Computed values

Calculations on BaIrGe<sub>3</sub> in Cmcm, orthorhombic with DFT (r2SCAN) yield a density of 8.33 g/cm³, an energy above competing phases of -30 meV/atom, a cohesive energy of 4.73 eV/atom and a states at Fermi level of 0.33 per eV per atom. Calculations on ReOs3Ir3H6 in P63/m with DFT (r2SCAN) yield a density of 17.85 g/cm³, a cohesive energy of 4.73 eV/atom and a states at Fermi level of 0.465 per eV per atom. With r2SCAN+rVV10, we obtain for Pb<sub>3</sub>Se<sub>2</sub>S in Cmcm, orthorhombic a density of 8.15 g/cm³ and a cohesive energy of 3.60 eV/atom. With r2SCAN+U+rVV10, we obtain for Al<sub>2</sub>Mo<sub>3</sub>O<sub>12</sub> in Ia-3d, cubic a density of 3.77 g/cm³ and an energy above competing phases of 77 meV/atom. Calculations on CuAlBPN<sub>4</sub> in I-4, tetragonal with DFT (r2SCAN) yield a density of 4.56 g/cm³ and a cohesive energy of 5.31 eV/atom. Calculations on TiSb<sub>2</sub> in C2/m, monoclinic with r2SCAN+rVV10 yield a density of 7.24 g/cm³, an energy above competing phases of 118 meV/atom, a cohesive energy of 3.84 eV/atom and a states at Fermi level of 0.34 per eV per atom. Calculations on Fe4NiAu2 in I4/mmm with DFT (r2SCAN) yield a density of 11.87 g/cm³, an energy above competing phases of 73 meV/atom, a cohesive energy of 4.28 eV/atom and a states at Fermi level of 0.79 per eV per atom. With DFT (r2SCAN), we obtain for ordered CdSe<sub>0.75</sub>S<sub>0.25</sub> in I-42m, tetragonal a density of 5.34 g/cm³, an energy above competing phases of 4 meV/atom and a cohesive energy of 2.62 eV/atom. Calculations on NaCl-type MgSe with DFT (r2SCAN) yield a density of 4.20 g/cm³, an energy above competing phases of 14 meV/atom and a cohesive energy of 3.58 eV/atom. When MgSe (Fm-3m) is measured, the density is 4.21 g/cm³ (rock salt). When MgSe (phase not stated) is measured, the cohesive energy is 662 kJ/mol (heats of formation). With r2SCANh, we obtain for Bi5Ti2Ta15Nb2O54 in P1 a density of 8.15 g/cm³ and an energy above competing phases of 39 meV/atom. With DFT (r2SCAN), we obtain for Pd3Bi4 in C2/m a density of 11.57 g/cm³, an energy above competing phases of 17 meV/atom, a cohesive energy of 3.31 eV/atom and a states at Fermi level of 0.38 per eV per atom. With DFT (r2SCAN), we obtain for MgFe<sub>2</sub>O<sub>4</sub> in C222<sub>1</sub>, orthorhombic a density of 4.57 g/cm³, an energy above competing phases of -23 meV/atom and a cohesive energy of 5.28 eV/atom. Experimentally, MgFe2O4 (spinel, Fd-3m) has a density of 4.52 g/cm³ (X-ray density). With DFT (r2SCAN), we obtain for FeCoPt2 in I4/mmm a density of 15.35 g/cm³, an energy above competing phases of -28 meV/atom, a cohesive energy of 5.48 eV/atom and a states at Fermi level of 0.43 per eV per atom. Calculations on MoHg<sub>7</sub>As<sub>6</sub>P<sub>7</sub> in R3, rhombohedral with r2SCAN+rVV10 yield a density of 7.24 g/cm³, an energy above competing phases of 227 meV/atom and a cohesive energy of 2.46 eV/atom. Calculations on RbSbO<sub>2</sub> in P3<sub>1</sub>21, trigonal with DFT (r2SCAN) yield a density of 5.09 g/cm³ and a cohesive energy of 3.83 eV/atom. With r2SCAN+rVV10, we obtain for BiInS<sub>3</sub> in P2<sub>1</sub>/m, monoclinic a density of 5.62 g/cm³, an energy above competing phases of 29 meV/atom and a cohesive energy of 3.46 eV/atom.